DFT results

compound, space group, case, method, remark, static permittivity
orthorhombic InGa2P3, Cmc21, (100)-plane biaxial strain: -1.2%, DFT-PBEsol, doubtful, 12.7